hybrid DFT (HSE06) gives MoBiYO6 in P-31c a computed direct band gap of 2.43 eV, a computed Eg (with SOC) of 1.68 eV and a computed minimum direct band gap with spin-orbit coupling of 2.15 eV.
r2SCAN+U predicts that CoNi2Na2O6 in C2/m has a formation enthalpy of -1.27 eV/atom.
DFT (r2SCAN) predicts that RhPdAuSn in F-43m has a density of states at the Fermi level with spin-orbit coupling of 0.55 per eV per atom.
DFT (r2SCAN) predicts that IrAgTeO6 in P-31c has an unsigned quadrupole coupling constant (QCC) of O of 6.61 MHz and a frequency of the uppermost O NQR line of 1.86 MHz.
GW (G0W0 from r2SCAN) gives BiGaO3 in Pcca a computed energy gap of 3.52 eV.
DFT (r2SCAN) gives Ga3AuPd4Ba2 in P-4m2 a density of states at the Fermi level with spin-orbit coupling of 0.45 per eV per atom.
r2SCAN+rVV10 predicts that Tl2SeS2 in Cmc21 has a hole effective mass along a of 0.81 m0, a hole effective mass along b of 0.97 m0 and a mh* along c of 1.6 m0.
hybrid DFT (HSE06) gives CrGeMoO6 in P42nm a magnitude of the largest Cr magnetic moment within atomic spheres of 2.43 Bohr magnetons and a magnitude of the largest Mo magnetic moment within atomic spheres of 0.56 Bohr magnetons.
r2SCAN + spin-orbit coupling gives BiAcTl2S4 in P2/m an Eg (r2SCAN+SOC) of 0.45 eV.
DFT (r2SCAN) predicts that MgPb2Cs3F9 in P-3m1 has an average partial charge on cesium by Bader partitioning of 0.91 e, an average partial charge on lead by Bader partitioning of 1.57 e, an average partial charge on magnesium by Bader partitioning of 1.79 e and an average partial charge on fluorine by Bader partitioning of -0.85 e.
DFT (r2SCAN) gives PdNi4N in C2/c an interband part of Im ε(ω) at a photon energy of 0.5 eV of 128, an interband part of Im ε(ω) at a photon energy of 0.75 eV of 69, an interband part of Im ε(ω) at a photon energy of 1 eV of 49, an interband part of Im ε(ω) at a photon energy of 1.25 eV of 37, an interband part of Im ε(ω) at a photon energy of 1.5 eV of 27 and an interband part of Im ε(ω) at a photon energy of 2 eV of 20.
hybrid DFT (HSE06) gives VMgO2 in Fd-3m a computed energy gap of 3.03 eV.
hybrid DFT (HSE06) gives Cs2KPaS4 in P2/m a computed energy gap of 2.73 eV.
DFT (r2SCAN) gives ScZr2Si2 in P4/mbm a volume of 18.8 Å3/atom.
DFT (r2SCAN) predicts that Al3PdHf2 in P63/mmc has a K0 of 140 GPa.
r2SCAN+U gives MnCaSiO4 in Cmcm an elastic constant C44 of 35.7 GPa, an elastic constant C55 of 51.1 GPa and an elastic constant C66 of 21.2 GPa.